First-principles data

compound; system; theory; remark; n-SBH shift relative to the undoped interface [eV]
interstitial hydrogen impurity at the interface between Pd(001) and GaAs(001); 1.56×10¹⁴ cm⁻²; HSE06 hybrid DFT; "a coarse k-mesh; an idealized interface; the same calculation in r2SCAN failed its lab check on Si and Ge"; 0.00
Al(001)/GaAs(001) interface with As termination and Zn on the Ga site; 1.56×10¹⁴ cm⁻²; HSE06 hybrid DFT; "an idealized interface; the same calculation in r2SCAN failed its lab check on Si and Ge"; 0.53
interfacial S_P in TiN(001)/InP(001); 0.72×10¹⁴ cm⁻²; r2SCAN meta-GGA; "the Fermi level reaches a band edge; an idealized interface; this method failed its lab check on Si and Ge"; 0.14
As substituting for Ge or Si at the PtSi(110)/Si0.5Ge0.5(111) interface; 0.63×10¹⁴ cm⁻²; r2SCAN meta-GGA; "a nearly equal site gives another shift; the Fermi level reaches a band edge; an idealized interface; this method failed its lab check"; 0.00
(010)-oriented NiSi contact on (001)-oriented silicon, with antimony substituted for silicon at the interface; 0.84×10¹⁴ cm⁻²; r2SCAN meta-GGA; "an idealized interface; this method failed its lab check"; -0.11
C-for-Si substitution at the C49-TiSi2(010)//Si(001) interface; 1.69×10¹⁴ cm⁻²; HSE06 hybrid DFT; "another sort of site lies lower; a lone dopant may differ; an idealized interface; the same calculation in r2SCAN failed its lab check"; 0.05
substitutional As on the Ge/Si site at the CoSi2(001)/Si0.5Ge0.5(001) interface; 1.62×10¹⁴ cm⁻²; HSE06 hybrid DFT; "a nearly equal site gives another shift; an idealized interface; the same calculation in r2SCAN failed its lab check"; -0.30
(11-21)-oriented Er3Si5 contact on (001)-oriented silicon, with nitrogen substituted for silicon at the interface; 1.69×10¹⁴ cm⁻²; HSE06 hybrid DFT; "another sort of site lies lower; a coarse k-mesh; a lone dopant may differ; an idealized interface; the same calculation in r2SCAN failed its lab check"; -0.04